Computed values

| Compound | Symmetry | Case | Functional | Remark | Result |
|---|---|---|---|---|---|
| hexagonal boron nitride | - | boron on the nitrogen site, net spin 1 μB at charge +1 and 0 μB at charge 0 | DFT (r2SCAN) | one vibration describes it poorly; such values missed their lab check | effective phonon energy ħΩ in charge state +1, along the +1/0 configuration coordinate 26 meV; S (q = 0, from the q = +1 geometry) 77; effective phonon energy ħΩ in charge state 0, along the +1/0 configuration coordinate 15 meV; emission bandwidth at 0 K for electron capture by a center of charge +1 0.38 eV |
| zincblende indium monophosphide | - | sodium dopant on an indium site, net spin 0 μB at charge 0 and 1 μB at charge -1 | hybrid DFT (HSE06) | the spin is unsure; one vibration describes it poorly; such values missed their lab check | effective phonon energy ħΩ in charge state 0, along the 0/-1 configuration coordinate 30 meV; effective phonon energy ħΩ in charge state -1, along the 0/-1 configuration coordinate 25 meV |
| alpha-aluminum(III) oxide | R-3c | magnesium dopant on an aluminum site, net spin 1 μB at charge 0 and 0 μB at charge -1 | HISS | such values missed their lab check | effective phonon energy ħΩ in charge state 0, along the 0/-1 configuration coordinate 59 meV; relaxation energy in charge state -1, from the equilibrium geometry of charge state 0 1.73 eV; S (q = -1, from the q = 0 geometry) 25; effective phonon energy ħΩ in charge state -1, along the 0/-1 configuration coordinate 64 meV; emission bandwidth at 0 K for electron capture by a center of charge 0 0.83 eV |
| monoclinic hafnium(IV) oxide | - | complex formed by interstitial hydrogen and a calcium dopant on a hafnium site, net spin 1 μB at charge 0 and 0 μB at charge -1 | DFT (r2SCAN) | one charge is never the lowest (negative U); such values missed their lab check | effective phonon energy ħΩ in charge state 0, along the 0/-1 configuration coordinate 18 meV; relaxation energy in charge state -1, from the equilibrium geometry of charge state 0 1.05 eV; S (q = -1, from the q = 0 geometry) 30; effective phonon energy ħΩ in charge state -1, along the 0/-1 configuration coordinate 29 meV; emission bandwidth at 0 K for electron capture by a center of charge 0 0.58 eV |
| ordered Hf0.5Zr0.5O2 | Pc | complex formed by the oxygen vacancy and a magnesium dopant on a hafnium site, on the O site with 2 Hf + 1 Zr neighbours at a mean 2.11 Å, net spin 0 μB at charge +2 and 1 μB at charge +1 | DFT (r2SCAN) | one charge is never the lowest (negative U); one vibration describes it poorly; such values missed their lab check | effective phonon energy ħΩ in charge state +2, along the +2/+1 configuration coordinate 57 meV; effective phonon energy ħΩ in charge state +1, along the +2/+1 configuration coordinate 26 meV |
| diamond cubic Si | Fd-3m | Al on Si's site next to interstitial O, net spin 1 μB at charge 0 and 0 μB at charge -1 | DD-r2SCAN | one charge is never the lowest (negative U); such values missed their lab check | effective phonon energy ħΩ in charge state 0, along the 0/-1 configuration coordinate 23 meV; relaxation energy in charge state -1, from the equilibrium geometry of charge state 0 0.23 eV; S (q = -1, from the q = 0 geometry) 7.3; effective phonon energy ħΩ in charge state -1, along the 0/-1 configuration coordinate 32 meV; emission bandwidth at 0 K for electron capture by a center of charge 0 0.21 eV |
| cubic gallium monoarsenide | - | complex formed by interstitial hydrogen and the gallium vacancy, net spin 2 μB at charge 0 and 1 μB at charge -1 | hybrid DFT (HSE06) | the spin is unsure; such values missed their lab check | effective phonon energy ħΩ in charge state 0, along the 0/-1 configuration coordinate 11 meV; relaxation energy in charge state -1, from the equilibrium geometry of charge state 0 0.17 eV; S (q = -1, from the q = 0 geometry) 13; effective phonon energy ħΩ in charge state -1, along the 0/-1 configuration coordinate 12 meV; emission bandwidth at 0 K for electron capture by a center of charge 0 0.10 eV |
| wurtzite GaN | P63mc | Be on Ga's site next to Zn on Ga's site, net spin 1 μB at charge -1 and 0 μB at charge -2 | DFT (r2SCAN) | the pair isn't bound at some charges; such values missed their lab check | effective phonon energy ħΩ in charge state -1, along the -1/-2 configuration coordinate 30 meV; relaxation energy in charge state -2, from the equilibrium geometry of charge state -1 0.33 eV; S (q = -2, from the q = -1 geometry) 5.9; effective phonon energy ħΩ in charge state -2, along the -1/-2 configuration coordinate 42 meV; emission bandwidth at 0 K for electron capture by a center of charge -1 0.36 eV |
| tetragonal strontium titanium trioxide | - | rhodium dopant on a titanium site, net spin 3 μB at charge +2 and 2 μB at charge +1 | DFT (r2SCAN) | depends on the cell's size; may include a distortion of the host itself; such values missed their lab check | effective phonon energy ħΩ in charge state +2, along the +2/+1 configuration coordinate 34 meV; relaxation energy in charge state +1, from the equilibrium geometry of charge state +2 0.68 eV; S (q = +1, from the q = +2 geometry) 13; effective phonon energy ħΩ in charge state +1, along the +2/+1 configuration coordinate 38 meV |